Computed values

- a-SiO2 (4.1 OH/nm²), Cl atom (in Cl2Si; bonded to Si; one of 2 alike) of the adsorbed product of the step O-H* + O-SiCl3* → (O)2SiCl2* + HCl (earlier: SiCl4 binds at O-H and loses Cl as HCl), coverage 0.69 × 10¹⁴ cm⁻²: HSE06 ΔSCF on r²SCAN+rVV10 geometries (remark: its lab check passed, but had no case like this; one small patch, and a learned potential made the glass; the surface is metastable, as it has a lower form; the product may have lower forms) Cl 2p3/2 core-electron binding energy (CEBE) from the adsorbate-free substrate's vacuum level on a scale anchored to one measured line 206.16 eV
- Ru(0001), with a quarter layer of O in hcp hollows (2×2), Cl atom (bonded to 3 Ru of the surface) of reacted MoCl5 (split into Cl4Mo (on Ru) and Cl (on Ru)), coverage 0.99 per nm²: RPBE ΔSCF on r²SCAN+rVV10 geometries (remark: its lab check passed, but had no case like this; other products may be lower) Cl 2p3/2 core-level binding energy relative to EF (calibrated against one experimental peak) 198.45 eV
- a-HfO2 (6.7 OH/nm²), Cl atom (bonded to B, and to Hf of the surface) of intact adsorbed BCl3, coverage 0.84 × 10¹⁴ cm⁻²: PBEsol ΔSCF on r²SCAN+rVV10 geometries (remark: its lab check passed, but had no case like this; one small patch, and a learned potential made the glass; a bond of the surface opens) Cl 2p3/2 core-electron binding energy (CEBE) from the adsorbate-free substrate's vacuum level on a scale anchored to one measured line 203.55 eV
- pristine (0001) facet of α-phase Al2O3, Cl atom (bonded to Al of the surface) of reacted BCl3 (split into BCl2 (on Al and O) and Cl (on Al)), coverage 0.73 × 10¹⁴ cm⁻²: r²SCAN ΔSCF on r²SCAN+rVV10 geometries (remark: its lab check passed, but had no case like this; other products may be lower) Cl 2p3/2 core-electron binding energy (CEBE) from the adsorbate-free substrate's vacuum level on a scale anchored to one measured line 203.28 eV
- clean (100) surface of silicon with p(2×2) ordering of buckled dimers, Cl atom (bonded to Si of the surface; one of 2 alike) of reacted Cl2 (split into 2 × Cl (on Si)), coverage 0.85 × 10¹⁴ cm⁻²: HSE06 ΔSCF on r²SCAN+rVV10 geometries (remark: other products may be lower) Cl 2p3/2 core-electron binding energy (CEBE) from the adsorbate-free substrate's vacuum level on a scale anchored to one measured line 203.91 eV
- bare Ir(111), Cl atom (in BCl2; bonded to B) of the adsorbed product of the step BCl3 → BCl2* + Cl*, coverage 0.98 per nm²: r²SCAN ΔSCF on r²SCAN+rVV10 geometries (remark: its lab check passed, but had no case like this; the product may have lower forms) Cl 2p3/2 core-level binding energy relative to EF (calibrated against one experimental peak) 198.33 eV
- Mo(110) with half a monolayer of O adsorbed at three-fold hollows in a (2×1) pattern, Cl atom (in Cl3MoO; bonded to Mo) of reacted MoOCl4 (split into Cl3MoO (on Mo and O) and Cl (on Mo)), coverage 0.89 × 10¹⁴ cm⁻²: PBEsol ΔSCF on r²SCAN+rVV10 geometries (remark: its lab check passed, but had no case like this; other products may be lower) Cl 2p3/2 core-level binding energy relative to EF (calibrated against one experimental peak) 197.49 eV